Simulation summary

1. Mo, diffusion of the $\mathrm{Zr_{Mo}}$-$\mathrm{Vac_{Mo}}$ complex, path: the lowest for long-range travel: RPBE diffusion energy barrier 1.33 eV
2. GaEt3 adsorbed on bare wurtzite ZnO(10-10), molecular adsorbate, areal density 0.75 nm⁻²: rev-vdW-DF2//r2SCAN+rVV10 (remark: not checked against measurements) adsorption energy, negative when adsorption is favourable -1.73 eV
3. HF on clean β-Si$_3$N$_4$(10$\bar{1}$0), molecular adsorbate, areal density 0.76 nm⁻²: r2SCAN+rVV10 (remark: at best metastable, as a reacted form is lower in r2SCAN+rVV10) E$_{def}$(surface) 0.15 eV, adsorbate distortion energy 0.02 eV, interaction energy between the deformed adsorbate and the deformed surface -0.88 eV, E$_{ads}$,nl (nonlocal dispersion part of the adsorption energy) -0.08 eV, ΔE$_{ZPE}$ on adsorption 0.07 eV, highest normal-mode wavenumber of the adsorbate in the harmonic approximation 3679 cm⁻¹
4. SiClN(C(CH$_3$)(NCH(CH$_3$)$_2$))(CH(CH$_3$)$_2$) adsorbed on the Si termination of NiSi$_2$(111): rev-vdW-DF2 intra-adsorbate Si–Cl bond length 2.10 Å
5. amorphous indium gallium zinc oxide with an atomic ratio of In:Ga:Zn = 1:2:1, metal atom (of those within 4 Å) whose 1s level changes most at an O vacancy (charge +2): HSE06 on r2SCAN geometries (remark: such values missed their lab check; a learned potential made the glass; some sites include a lasting rearrangement of the glass) mean absolute ⁶⁷Zn quadrupolar coupling constant C_Q over 5 sites where that atom is Zn 40.5 MHz, ⁶⁷Zn C_Q magnitude (min of 5 Zn sites) 27.8 MHz, ⁶⁷Zn C_Q magnitude (max of 5 Zn sites) 56.6 MHz, 1σ variation over 5 Zn sites in the unsigned ⁶⁷Zn NMR quadrupolar coupling C_Q 11.6 MHz, average magnitude of C_Q(⁷¹Ga) over 7 such Ga sites 29.7 MHz, min abs(C_Q) of ⁷¹Ga for 7 sites with Ga as that atom 10.1 MHz
6. gaseous Ni(CO)2(PMe3), name: dicarbonyl(trimethylphosphine)nickel: ωB97M-V without VV10//ωB97X-D3(BJ) μ 4.39 D
7. gas-phase DEA reaction SnHBr$_3$ + e⁻ → SnHBr$_2$⁻ + Br: ωB97M-V//ωB97X-D3(BJ) (remark: not checked against measurements) E$_{th}$ (thermochemical, 0 K) -0.21 eV
8. PbZrO3 [Pbam], Mg on Pb's site, on the 4g site with 4 O neighbours at a mean 2.50 Å: r2SCAN meta-GGA unpaired-electron count n$_{unp}$ at a net charge of +1 1, unpaired-electron count n$_{unp}$ at a net charge of 0 0.0, unpaired-electron count n$_{unp}$ at a net charge of -2 0.0